DFT results

At the GGA-PBEsol level, Ag substituting for In (11-fold site) in CaPtIn5 in P4/mmm (1 in 20) shows a substitution energy of 0.29 eV.

According to r²SCAN, the (100) face of tetragonal Ca-Pt-Al compound CaPtAl in P4/nmm (thickness t = 6.3 Å) (remark: doubtful) has a density of states within about 0.2 eV of the Fermi level of 0.426 states/eV per atom.

According to GGA-PBEsol, ZrTiSi in I4/mmm has a lowest optical phonon at the zone centre (negative if imaginary) of 139.5 cm⁻¹.

At the BEEF-vdW level, rhombohedral BaO2F in R3m shows a density of states within about 0.4 eV of the Fermi level of 0.866 states/eV per atom.